Calculated properties

* Bi diffusion along the coincidence interface of Rh(111) with O-terminated α-quartz SiO2(0001), matched at 13:4 surface cells, rotated by 13.9°, SiO2 strained by -1.5% and -1.5%: r2SCAN meta-GGA (remark: this method missed its lab check; an idealized interface) Em of the substitutional Bi–Rh vacancy pair along [-101] 2.61 eV, Em of the substitutional Bi–Rh vacancy pair along [1-21] 2.61 eV
* Mg/Mo co-substituted Pca2₁ HfO2 (Mg on 6.25% of cation sites, Mo on 6.25% of cation sites), σ = 0, one Hf28Mg2Mo2O64 SQS supercell, coherent polarization reversal with polar/spacer layer exchange: HSE06 on r2SCAN+rVV10 geometries (remark: another path to the same state is lower) theoretical band-gap energy (at the transition state) 3.46 eV
* Ta2N (space group P-31m), dissolved Ir, rich limits set by the pure elements or spontaneous vacancies, ignoring other compounds: RPBE on r2SCAN geometries (remark: not checked against measurements; a lower, disordered structure isn't counted; this route is in doubt) equilibrium activation energy for diffusion by the interstitial mechanism, relative to its most stable site (Ta-rich limit) 4.91 eV, equilibrium activation energy for diffusion by the interstitial mechanism, relative to its most stable site (N-rich limit) 6.09 eV
* [1-210] symmetric tilt grain boundary with boundary plane (30-31) in hcp Hf: PBEsol + Landauer transport (remark: the same calculation in r2SCAN missed its lab check) area-normalized resistance 2.80 fΩ m², 1 − T̄ (T̄ = mean electron transmission probability) 59.3 %, Landauer conductance per unit area 0.2116 ×10¹⁵ S/m²
* sapphire (alumina), Y–vacancy defect pair (Y_Al–Va_O), charge -1, spin 1/2, about C1 symmetry, nucleus: Y with 7 O at 2.12 to 2.99 Å, part of the defect and with the most spin: PBEsol on HSE06 geometries net spin within the atom's Voronoi cell 0.350 electrons
* zinc-blende silicon carbide, Mn at the Si position (Mn_Si), 3C polytype, charge -1, spin 2, about Cs symmetry, nucleus: Mn with 4 C at 2.01 to 2.02 Å, part of the defect and with the most spin: PBEsol on HSE06 geometries (remark: not checked against measurements) ⁵⁵Mn quadrupole coupling constant CQ 25.7 MHz
* diamond(111), with one H on each top C atom, band of the rock of CH3 bonded to N (mixed with the antisymmetric N-C stretch of CH3 bonded to N; the 3rd highest in wavenumber of 4 such; 6 modes per cell) at the reacting site after the step C-H* + Hf(NMe2)4 → C-Hf(NMe2)3* + HNMe2, 0.9 nm² cell: DFT (PBEsol) (remark: the product may have lower forms) intensity-weighted harmonic frequency ΣI_iω_i/ΣI_i 1037 cm-1
* anatase TiO2 (space group I41/amd), vanadium (V, which isn't a vacancy) on Ti's site, charge -1, spin 1, about C2v symmetry, nucleus: Ti with 6 O at 1.93 to 2.01 Å, 3.0 Å from the atom with the most spin, mean of 2 alike: DD-PBE0 on HSE06 geometries net spin within the atom's Voronoi cell 0.009 electrons
* zb-ZnO:Li,Al with Li on 4.17% and Al on 4.17% of cation sites, relaxed lattice parameters and positions (zero stress), one Zn44Li2Al2O48 SQS, no configurational averaging: r2SCAN+rVV10 Bader charge of Zn (average) 1.28 e, Bader charge of Al (average) 2.56 e, Bader charge of Li (average) 0.89 e, Bader charge of O (average) -1.32 e
* bare rutile SnO2(110), ordered monolayer of the phosphonic acid C11H25O3P (R-PO(OH)2 → RPO3H* + H*, R = undecyl, H* on a surface anion), 3.11 molecules per nm², 2 per cell: rev-vdW-DF2 (remark: this kind of calculation missed its lab check; sensitive to the slab's thickness; such changes were mostly too negative; a proton has passed between the heads, so the equation gives their average form) Φ_coated − Φ_uncoated (step in E_vac at zero band bending) -1.34 eV
* reaction Ni(dmap)* → Ni* + dmap* on Al-terminated NiAl(100), dmap: 1-dimethylamino-2-propoxide: RPBE//rev-vdW-DF2 ETS − EIS, with the adsorbed reactant as initial state 0.61 eV
* HfC (space group Fm-3m), dissolved Co, rich limits set by the pure elements or spontaneous vacancies, ignoring other compounds: RPBE on r2SCAN geometries (remark: the same calculation in r2SCAN missed its lab check; this route is in doubt) activation energy for Hf-vacancy-mediated diffusion at equilibrium under Hf-rich conditions, referenced to the most stable site 10.53 eV, activation energy for C-vacancy-mediated diffusion at equilibrium under Hf-rich conditions, referenced to the most stable site 2.01 eV, activation energy for Hf-vacancy-mediated diffusion at equilibrium under C-rich conditions, referenced to the most stable site 8.51 eV, activation energy for C-vacancy-mediated diffusion at equilibrium under C-rich conditions, referenced to the most stable site 4.47 eV
* SiH3SiH2 adsorbed on Si-terminated Mo3Si(110) precovered with 3.0 CO per nm², 1.35 nm² cell: optB88-vdW//rev-vdW-DF2 (remark: the same calculation in rev-vdW-DF2 missed its lab check on clean surfaces; an adsorbate has partly split) ΔEf [SiH4(g)/H2(g) reference] -1.65 eV, shift in adsorption energy vs. the clean surface (positive if weaker) 0.01 eV
* Si(100)-(2×1):Cl with one Cl on each dimer atom, etch step (*Si)SiCl3 + Br(g) → *Si• + SiBrCl3(g) (Br• breaking the last Si-Si back bond; once the site has reacted with 2 Cl2), A = 1.18 nm² per surface cell: RPBE//r2SCAN+rVV10 (remark: r2SCAN+rVV10 missed its lab check on barriers; a lower path may exist; includes the strain of a crowded layer; semilocal DFT tends to lower or remove radicals' barriers; without the halogen atom's spin-orbit coupling) TS energy relative to separated reactants 0.59 eV
* beryllium telluride (BeTe) (space group F-43m), pure shear stress on the (111) plane in the [-1-12] direction: r2SCAN meta-GGA shear stress based on instantaneous area at a shear strain γ of 1.4% 0.52 GPa, shear stress based on instantaneous area at a shear strain γ of 3.5% 1.32 GPa, shear stress based on instantaneous area at a shear strain γ of 7% 2.75 GPa, shear stress based on instantaneous area at a shear strain γ of 10.5% 4.26 GPa, shear stress based on instantaneous area at a shear strain γ of 14% 5.79 GPa, shear stress based on instantaneous area at a shear strain γ of 17.5% 7.29 GPa
* gas-phase dissociative electron attachment e⁻ + Ti(NHMe)(NMe2)3 → Ti(NMe2)3 + NHMe⁻: r2SCAN-D4//ωB97X-D3(BJ) (remark: not checked against measurements) thermochemical threshold Eth(0 K) 3.28 eV
* elementary step HCOOH* → CHOH* + O* on C6H6-covered Mo(321) with 1.2 preadsorbed C6H6 per nm², lateral cell area: 1.67 nm²: rev-vdW-DF2 (remark: this method missed its lab check on clean surfaces' barriers; any barrier to entering the layer is left out) transition-state energy referenced to the vapor-phase reactant -1.34 eV
* non-polar Pbcn phase of HfO2 with 6.25% of the cations replaced by Al and 6.25% by V, relaxed lattice parameters and positions (zero stress), one Hf28Al2V2O64 SQS, no configurational averaging: r2SCAN+rVV10 Al effective coordination number 5.7, average length of bonds to Al 1.936 Å, Hf effective coordination number 5.8, average length of bonds to Hf 2.074 Å, V effective coordination number 4.9, average length of bonds to V 1.840 Å
* Cu segregated to the Rh(111)/Ru(0001) coherent interface, 1 solute per 0.75 nm², 1:1 surface unit cell match, twist angle 0°, Ru strain -0.6% and -0.6%: DFT (PBEsol) (remark: the same calculation in r2SCAN missed its lab check; an idealized interface, with no sites tried inside the Ru; the conductor would break within itself first) Δ(2γ_int) per solute atom in the Rice-Wang model, solute on the Rh fracture surface (negative = embrittling) -0.34 eV
* Cu(111) with no preadsorbed species, band of the symmetric Cu-C stretch of C bonded to three Cu and O (mixed with the motion of the slab's own bonds; skeletal bend at Cu bonded to C and 9 Cu; one mode per cell) at the reacting site after the step Mo(CO)6 → Mo(CO)5* + CO*, A_cell = 0.9 nm²: rev-vdW-DF2 (remark: not checked against measurements; the product may have lower forms) absolute IR intensity A per cell (E-field perpendicular to the surface) 0.1 km/mol
* titanium nitride (TiN) (space group Fm-3m), ordered alloy with P on 1 of 8 N sites, neutral Ti8N7P cell of symmetry Fm-3m, in tension along [100], other stresses relaxed: DFT (PBEsol) true tensile stress at 15% strain 31.9 GPa, true tensile stress at 17.5% strain 31.6 GPa, true tensile stress at 20% strain 31.0 GPa
* the reaction SiHBr* → SiBr* + H* on Mo/Si-terminated tetragonal MoSi2(110): optB88-vdW//rev-vdW-DF2 (remark: not checked against measurements) reaction energy with each species adsorbed separately -0.07 eV
* an adatom of W on free-standing monolayer WSe2 (2H) under 4% biaxial tension: dielectric-dependent range-separated hybrid r2SCAN equilibrium charge state at midgap 0.00 e, upper end of the range of stable charges 1 e, stable charge state, min. 0.00 e
* dissociation of adsorbed AlCl3 into adsorbed AlCl2 and Cl on the I-covered, Al-terminated Al3Ti(110) surface (6.4 I nm⁻²), lateral cell area: 1.4 nm²: rev-vdW-DF2 (remark: this method missed its lab check on clean surfaces' barriers; an adsorbed state may be short-lived; the layer has a lower arrangement that the search missed; the saddle has no imaginary mode on a rigid slab; getting through the layer probably has a higher barrier; the saddle is mainly another motion than the bond's breaking) ETS − EIS, with the adsorbed reactant as initial state 1.40 eV
* LaF3 (0001) surface, ligand transfer F* + TiCl4 → Cl* + TiFCl3, which hands Cl to a top La atom (originally bonded to 9 F; already with 2 Cl in place of as many F), A = 1.33 nm² per surface cell: r2SCAN+rVV10 (remark: other bonds change too) Cl-La distance of the newly formed bond in the product 2.91 Å
* amorphous In-Ga-Zn-O (In:Ga:Zn = 2:3:1), Ga atom (bonded to 4 O; 3.17 Å from the defect) at an O vacancy (charge +2; the missing O was bonded to 2 Ga and 1 Zn; nearest metals Ga at 2.0 Å, Zn at 2.1 Å, Zn at 2.7 Å, Ga at 3.2 Å and Ga at 3.2 Å): r2SCAN meta-GGA (remark: not checked against measurements; a learned potential made the glass; includes a lasting rearrangement of the glass; without the cell's charged background, about 0.2 eV higher per unit of positive charge; with the core hole its sign may differ) initial-state gallium 1s core-electron binding energy minus its mean value in the film without defects 0.53 eV, initial-state contribution to the Ga 1s binding energy shift, referenced to the same atom with no defect present 0.26 eV
* a-SiO2 on monolayer MoS2, Si atom (bonded to 3 O at 1.61 to 1.63 Å and 1 Si at 2.42 Å; 1.4 Å from the defect's centre; 3.5 Å into the amorphous SiO2 from the interface) at an O vacancy (charge 0; 2.7 Å into the amorphous SiO2 from the interface) in a stack: HSE06 ΔSCF on HSE06+D3(BJ) geometries (remark: atoms' shifts narrowly missed their lab check; one small model of the interface; the frozen core made Si's shifts 12% too large in test molecules) EB(Si 2p, with defect) − EB(Si 2p, same atom without defect) -0.54 eV
* aqueous [Bi(H3SiO4)2(H2O)3]⁺, roughly square pyramidal, singlet, ligand bound by 2 O, protonated at O ×6; ligand, in any protonation state: silicate: B3LYP-D4/C-PCM with no outer waters length of the shortest bond between Bi and the ligand's O 2.126 Å, longest Bi–O bond to the ligand 2.160 Å, r_min(Bi–O_water) 2.451 Å, Bi–H2O bond length (max) 2.686 Å
* antimonselite (antimony selenide), interstitial Ta (Ta_i): HSE06 hybrid DFT (remark: a lower state may be missing; the guest may have taken a host atom's site; spin-orbit coupling matters here, and is left out; less sure for a partly filled d or f shell; an unsure finite-size correction; this method missed its lab check) trap level Et − Ev (+5/+2) 0.76 eV, trap depth Ec − Et (+5/+2) 0.68 eV
* (Bi, Sc) co-substituted perovskite BaTiO3 (1 Bi on Ba sites and 1 Sc on Ti sites per 8 formula units), one special quasirandom structure, stress-free geometry, space group R3m, pseudocubic a ≤ b ≤ c, mechanically clamped single domain at 0 K: r2SCAN+rVV10 with PBEsol's Born charges and ε∞ (remark: this method missed its lab check; the cell is polar, so this may be a frozen ferroelectric's response) ΔD/(ε0 ΔE) along c between E = ±1 MV/cm 42.9, field-induced polarisation along c at 1 MV/cm, stiffer sense 3.46 μC/cm², energy-storage density W at E = 1 MV/cm (E ∥ c, stiffer polarity) 1.71 J/cm³, change in c-axis polarization on applying 1 MV/cm along c with the softer polarity 3.96 μC/cm², capacitive energy density at a c-axis field of 1 MV/cm (dielectrically softer polarity) 2.04 J/cm³
* H2O2/NH3 oxidation of the Ge-Ge bond in GeH(GeH3)2-GeH3, a cluster model of germanium, in water, 1 mol dm⁻³ preassociated etchant, 3 further water molecules treated explicitly, oxidation in one elementary step: B3LYP-D4/C-PCM (remark: this method missed its lab check; ωB97M-V's barriers for Ge and SiGe are far above those from measured etch rates) Gibbs free energy increase at 25 °C between the two points that define the ωB97M-V barrier 131.2 kJ mol⁻¹
* gas-phase dissociation LaCl3(NMe3)⁻ → LaCl2(NMe3) + Cl⁻: ωB97M-V//ωB97X-D3(BJ) (remark: not checked against measurements) 0 K dissociation energy 2.61 eV